Within DFT (PBEsol), a (10$\bar{1}$1)-oriented film of AlP$_{3}$ (approximately 10 Å thick, with Ga on the outermost Al sites) is found to have a WF of 4.59 eV.
The (100) surface plane of Zn₃SSeTe (space group Imm2) (8.1 Å thin film) was studied in HSE06 hybrid DFT, where its ionisation energy equals 5.84 eV.
A Cr substitutional on Si in wurtzite-derived beryllium silicon nitride (site fraction 1/8) was studied in DSH, where its theoretical widest DOS gap near the Fermi level E$_{F}$ equals 5.298 eV, its theoretical E$_{LUMO}$ − E$_{HOMO}$ equals 5.298 eV, its total spin moment per cell equals 2 μB and its largest atomic spin magnetic moment equals 1.876 μB.
TiNb$_{7}$(100) surface (space group I4/mmm) (d$_{slab}$ = 6.9 Å) was studied in r2SCAN meta-GGA, where its surface energy σ equals 2.17 J/m2.